First-principles data

LAK on r2SCAN geometries predicts that an H atom (neighbours Ga at 1.65 Å (which has 3 O), Zn at 1.88 Å (3 O), Zn at 2.14 Å (3 O); nearest O at 2.78 and 2.82 Å) at an O vacancy holding one H (charge +1; as H on metal; the missing O was bonded to 1 Ga and 3 Zn; nearest metals Ga at 1.7 Å, Zn at 2.0 Å, Zn at 2.3 Å, Zn at 2.6 Å and Ga at 3.8 Å) in low-density amorphous InGaZnO4 (4.75 g/cm³) (remark: such values missed their lab check, which had only other elements; a learned potential made the glass) has a C_Q(²H) of 0.059 MHz and a η_Q of 0.51.